DFT results

gaseous Hf(OEt), name: ethoxohafnium / ωB97M-V without VV10//ωB97X-D3(BJ) / dipole moment μ 1.18 D
HF/W(110) adsorption system / r2SCAN+rVV10//rev-vdW-DF2 (remark: the same calculation in rev-vdW-DF2 missed its lab check) / adsorption energy E_ads (negative = bound) -0.41 eV
a-InGaZnO (In:Ga:Zn = 1:1:2), O atom (bonded to 2 Ga; to 1 In and 2 Ga without the defect; 2.71 Å from the defect) at an O vacancy holding one H (charge -1; as H on metal; the missing O was bonded to 1 In, 1 Ga and 2 Zn; nearest metals Zn at 2.0 Å, Ga at 2.0 Å, In at 2.1 Å, Zn at 2.3 Å and Zn at 3.4 Å) / r2SCAN (remark: such values missed their lab check; a learned potential made the glass; it may ionize in a larger cell; metals trap two of the electrons, and in HSE06 such forms are almost never as stable as charge +1) / nuclear quadrupole coupling constant C_Q of ¹⁷O -4.65 MHz / quadrupolar asymmetry parameter η_Q 0.77
non-crystalline TiSi2, quenched from the melt, no thermal motion / LDA + Kubo-Greenwood on PBEsol geometries (remark: the same calculation in r2SCAN missed its lab check on glasses; such Si-rich glasses come out far too low; a learned potential made the glass) / zero-temperature resistivity 175 μΩ cm
amorphous Al2SiO5, reaction Si-O + HF → Si-F + H-O of one molecule with one Si-O bond, at one 1.58 Å bond picked for a low transition state, with the attacked Si bonded to 4 O, and the leaving O to 1 Si and 1 Al at an angle of 142° to the bond / transition-state theory on r2SCAN+rVV10 (remark: not checked against measurements; a learned potential made the glass; other bonds change too; may be several orders of magnitude too high; the search is unsure in glasses with a metal; the highest of 4 saddles; the H passes by way of another atom; the attacked bond doesn't fully break; no tunnelling or back reaction) / log10 of the rate constant in s⁻¹ from the pre-reaction complex at 25 °C 1.7 / log₁₀ k_eff (effective rate per bond in s⁻¹, equilibrium with 1 bar gas, 25 °C) 1.7
rutile TiO2 with 1 Al for Ti and 1 Ta for Ti in 8 formula units, lowest arrangement found, (001) film at +2% biaxial strain, space group Cm, the ideal rutile cell's axes a ≤ b, single domain at 0 K and fixed strain / PBEsol (remark: the same calculation in r2SCAN+rVV10 missed its lab check; the cell is polar, so this may be a frozen ferroelectric's response; undoped rutile TiO2 comes out much too soft) / lowest principal static dielectric constant 87.2 / intermediate principal static dielectric constant 133 / maximum principal static relative permittivity 650
5-layer MoS2 with AbA BaB AcA BaB AbA stacking, registry given bottom first, anions in caps / r2SCAN+rVV10 (remark: not checked against measurements) / layer-layer binding energy per vdW interface 22.24 meV/Å^2 / potential step (top vacuum minus bottom vacuum) 0.0 mV / out-of-plane polarization P_2D (positive upward) 0.000 pC/m
gaseous WOI4 / PBE0-D3(BJ) / r(W-O) between the central atom and the ligand 1.660 angstrom / r(W-I) between the central atom and the ligand 2.667 angstrom / IAO atomic charge at the W center 1.16 e / net atomic charge of the central tungsten atom by Bader partitioning 2.04 e
monoclinic HfO2, vacant O site neighboring a vacant Hf site, charge -1, spin 1/2, on the O site with 3 Hf at a mean 2.08 Å, about C1 symmetry, nucleus: Hf with 7 O at 2.01 to 2.26 Å, 2.12 Å from the atom with the most spin / HSE06 (remark: this charge is never the stable one) / ∫(ρ↑ − ρ↓) dV over the atom's Voronoi cell -0.009 electrons / s-projected spin magnetization within the atom's PAW sphere -0.001 electrons / p-projected spin magnetization within the atom's PAW sphere -0.001 electrons / d contribution to the site's PAW-sphere spin magnetisation -0.010 electrons
silicon–hydrogen bond cleavage by the HF2⁻ ion in water for silicon modeled as a Si(SiH3)2(OH)-H cluster, explicit solvation by 3 further H2O, 1 mol dm⁻³ etchant, by an associative mechanism / ωB97M-V/SMD//B3LYP-D4 (remark: this method missed its lab check) / E_el(reactant complex) − E_el(separated reactants) -41.9 kJ/mol / ΔE_elec of TS1 (Si-F formation) vs. separated reactants -15.1 kJ/mol / E_elec rel. to isolated reactants (INT, adduct) -27.9 kJ/mol / E_el(TS2, Si–H breaking and H transfer) − E_el(separated reactants) 0.6 kJ/mol / E_elec(PC) rel. to isolated reactants -95.8 kJ/mol
CH3C(CH2)N adsorbed on Si-terminated Mo3Si(110) / rev-vdW-DF2 / shortest adsorbate-to-substrate C–Si bond distance 1.94 angstrom / shortest adsorbate-to-substrate C–Mo bond distance 2.27 angstrom / shortest adsorbate-to-substrate N–Si bond distance 1.79 angstrom / shortest adsorbate-to-substrate N–Mo bond distance 2.16 angstrom / longest C-H bond length in the adsorbate 1.11 angstrom / max. C-C bond length (adsorbate) 1.52 angstrom
the gas-phase reaction HfCp(NMe2)3 + HF → HfF(NMe2)3 + CpH / ωB97M(2)//PBE0-D3(BJ) (remark: not checked against measurements) / ΔH_rxn at 298 K -24.2 kJ/mol
BuSH adsorbed on bare RuO2(110), associative (non-dissociative) adsorption at 0.85 nm⁻² / vdW-DF2 (remark: the same calculation in r2SCAN+rVV10 missed its lab check; at best metastable, as a reacted form is lower in r2SCAN+rVV10) / adsorption energy (negative if bound) -1.75 eV
densified glassy SiO2, one triplet O2 molecule, most stable location in one simulation box, center-to-nearest-atom distance in undisturbed glass: 2.8 Å, shortest O···O contact: 2.69 Å / r2SCAN on r2SCAN+rVV10 geometries (remark: not checked against measurements; the glass is a bond-switching model; the search can miss sites where the gas takes an electron or reacts) / incorporation energy E_inc (free-gas reference, negative means bound) 0.15 eV
cyclo[CH2CH2CHCHCH]* → CpH* + H* on Ir(111) / harmonic transition-state theory on optB88-vdW//rev-vdW-DF2 (remark: the same calculation in rev-vdW-DF2 missed its lab check on barriers) / base-10 logarithm of the forward reaction rate constant in s⁻¹ at 200 °C 8.8 / base-10 logarithm of the forward reaction rate constant in s⁻¹ at 300 °C 9.5 / base-10 logarithm of the forward reaction rate constant in s⁻¹ at 400 °C 10.1 / 300 °C reverse rate constant per site at unit coverages, log10(k/s⁻¹) 5.2
c-BN, N-site S, N_defect = 1e20 cm^-3, charge state +1, free-carrier scattering omitted / HSE06 (partly with r2SCAN force constants) + T-matrix and Boltzmann transport (remark: the same calculation in r2SCAN missed its lab check on dopants that give free carriers; the defect's scattering is probably a little low) / phonon thermal conductivity at 300 K with mean free paths limited to 20 nm by boundary scattering 59.9 W/m-K / phonon thermal conductivity at 300 K with mean free paths limited to 100 nm by boundary scattering 158 W/m-K / phonon thermal conductivity at 300 K with mean free paths limited to 1000 nm by boundary scattering 338 W/m-K
amorphous Si3N4 with 4.3 NH2 and 4.3 NH per 100 Å² of surface, reaction N-H* + MoOF4 → N-MoOF3* + HF at a full inhibitor layer of acetic acid (bound by AcOH + NH2* → C2H3O2* + NH3; 4.3 per nm²), less one molecule per cell,, in-plane cell area 1.16 nm², pressure of the gas 10 Pa / transition-state theory on optB88-vdW//r2SCAN+rVV10 (remark: not checked against measurements; its edge-sharing tetrahedra may be unusually reactive; one patch of a glass that a learned potential made; the slab has a lower form; with estimated vibrations) / Arrhenius activation energy of the reaction from the adsorbed state at 400 °C 1.15 eV / log10 of the rate constant from the adsorbed state in s⁻¹ at 400 °C 4.6 / log10 of the backward rate constant (s⁻¹) at 400 °C 6.9 / k_B T² d ln k_des/dT for the gaseous product at 400 °C 0.45 eV / log10 of the desorption rate constant of the gaseous product in s⁻¹ at 400 °C 10.8 / log10 of the reactive sticking coefficient at 400 °C -3.3
isolated neutral Li–Zr atom pair, lowest-energy electronic solution found, classical scattering integral over the repulsive part of the pair potential, Li impact on Zr at rest, energy as E_lab / scalar-relativistic r2SCAN (remark: not checked against measurements) / −(1/N)(dE/dx)_n at E = 108 eV 29.0 eV Å² / −(1/N)(dE/dx)_n at E = 323 eV 43.8 eV Å² / −(1/N)(dE/dx)_n at E = 1076 eV 61.3 eV Å² / −(1/N)(dE/dx)_n at E = 3228 eV 67.7 eV Å²
gaseous HN3⁺, doublet, cation of: hydrazoic acid / ωB97X-D3(BJ) / minimum bond length d_min(N–N) 1.111 angstrom / max. bond length d(N-N) 1.279 angstrom / N–H bond length 1.041 angstrom
amorphous Ta2O5 with 4.7×10¹⁴ OH/cm², reaction O-H* + Ru(tmm)(CO)3 → O-Ru(CO)3(tmm·H)* (Ru(tmm)(CO)3 = tricarbonyl(trimethylenemethane)ruthenium) at a full inhibitor layer of butanethiol (bound by BuSH + OH* → C4H9S* + H2O; 3.1 per nm²), less one molecule per cell,, lateral cell area: 1.27 nm² / rev-vdW-DF2//r2SCAN+rVV10 (remark: not checked against measurements; an unconfirmed saddle; one patch of a glass that a learned potential made; the slab has a lower form) / transition-state energy relative to the separated reactants 0.10 eV / activation barrier from the adsorbed state 1.00 eV / TS energy on the inhibited surface relative to that on the uninhibited surface, each at its best site -0.23 eV
initially bare Pt(111), after adsorbing 11.2 Br per nm², removal of one surface atom as PtBr2(g), 0.80 nm² cell / rev-vdW-DF2//r2SCAN+rVV10 (remark: not checked against measurements; a rebuilt layer, which a real surface needn't reach; an upper bound; r2SCAN+rVV10's magnetism here may be an artefact) / ΔE_rem (minimum over sites found, any ligands supplied by the surface) 2.47 eV
glassy Hf2Si2O5N2, reaction Si-N + HF → Si-F + H-N of one molecule with one Si-N bond, at one 1.78 Å bond picked for a low transition state and for a low product, with the attacked Si bonded to 3 O and 1 N, and the leaving N to 3 Si at angles of 116° and 120° to the bond / r2SCAN on r2SCAN+rVV10 geometries (remark: the same calculation in r2SCAN+rVV10 missed its lab check on reaction energies; a learned potential made the glass; the search is unsure in glasses with a metal; the molecule splits at another bond first) / energy of reaction from the separated gas molecule and glass, negative when energetically favored -2.45 eV
H/Si(110) surface, H-covered everywhere but the reaction site, reaction PH2C(CH3)3(g) → PHC(CH3)3* + H* (dissociative adsorption) at two bonded surface atoms (bare Si and bare Si), 1.25 nm² slab cell / HSE06-D3(BJ)//r2SCAN+rVV10 with a CCSD(T) cluster correction (remark: r2SCAN+rVV10 missed its lab check on barriers) / activation energy from the adsorbed state 0.95 eV / transition-state energy relative to the separated reactants -0.60 eV / activation energy of the reverse reaction 1.59 eV
bare RuAl(110), C atom (in C11H22HfN3; bonded to H and 2 C, and to Al and Ru of the surface) of reacted HfCp(NMe2)3 (split into C11H22HfN3 (on Al and Ru) and H (on Ru)), coverage 1.00 per nm² / r2SCAN on r2SCAN+rVV10 geometries (remark: other products may be lower) / ground-state partial charge on C from Bader analysis -0.42 e / atoms-in-molecules (AIM) charge on C with the core vacancy present and its charge counted -1.28 e / ΔN_Bader of the adsorbate (core-hole state minus ground state, overestimates charge transfer) 0.76
fluorinated alpha-Al2O3(0001), 15.3 F/nm², ligand transfer F* + HCOOH → HCOO* + HF, which hands HCOO to a top Al atom (originally bonded to 3 O and 3 F), lateral cell area of 1.37 nm² / rev-vdW-DF2//r2SCAN+rVV10 (remark: not checked against measurements; the ligand ends on another atom) / energy of the separated products relative to the separated reactants 0.68 eV
ZnInGaO4 (space group R3m), Bi on Zn's site / HSE06 (remark: a further charge may be stable) / highest stable charge q 3 e / minimum stable charge state 0.00 e
interstitial H at the coincidence interface of RuAl(110) with Si-terminated 3C-SiC(111), most stable interstitial site, one solute atom per 1.64 nm², matched at 13:20 surface cells, rotated by 16.1°, SiC strained by 0.8% and -1.3% / r2SCAN (remark: not checked against measurements; an idealized interface, with no sites tried inside the SiC) / interstitial segregation energy with respect to bulk RuAl (negative if segregation is exothermic) -0.71 eV
gas-phase dissociative ionization e⁻ + In(EtCp)Me2 → In(EtCp)Me⁺ + CH3 + 2 e⁻ / r2SCAN-D4//ωB97X-D3(BJ) (remark: not checked against measurements) / E_th (thermochemical, 0 K) 8.07 eV
dipolar dissociation (DD) channel e⁻ + SeO2Cl → O⁻ + [SeOCl]⁺ + e⁻ (gas phase) / B2GP-PLYP-D3(BJ)//ωB97X-D3(BJ) (remark: not checked against measurements) / E_th (thermochemical, 0 K) 10.41 eV
appearance of Cl⁺ from gaseous HfHCl2 under electron impact (co-products: HfHCl + 2 e⁻) / ωB97M-V//ωB97X-D3(BJ) (remark: not checked against measurements; spin-contaminated) / E_th (thermochemical, 0 K) 18.29 eV
substrate-free GeO2 film (tetragonal rutile, P42/mnm) with (110) orientation and 4 layers of cations, (2×1) surface cell of 36 Å², 5 H2O adsorbed per side / r2SCAN+rVV10 (remark: not checked against measurements) / mean effective coordination number CN_eff for cation plane 1 from the top surface and its counterpart from the bottom surface 6.0 / mean effective coordination number CN_eff for cation plane 2 from the top surface and its counterpart from the bottom surface 6.0
Ca1 Si2 (space group R-3m), 0.2 atomic percent excess silicon / r2SCAN + transition-state theory with r2SCAN vibrations (remark: this method missed its lab check on diffusion in compounds; a lower path may exist) / E_a of the formula-unit net-transport diffusivity (not tracer) at 300 °C, ∥ c 5.43 eV / log10 of the mass-transport (not tracer) diffusion coefficient of whole formula units in cm²/s at 100 °C along the c axis -73.2 / log10 of the mass-transport (not tracer) diffusion coefficient of whole formula units in cm²/s at 300 °C along the c axis -47.6 / log10 of the mass-transport (not tracer) diffusion coefficient of whole formula units in cm²/s at 400 °C along the c axis -40.5 / D_0,c(formula unit), net transport, not tracer 2 cm²/s / ΔV* of the net-transport diffusivity of whole formula units (not tracer), along c 1.73 atomic volumes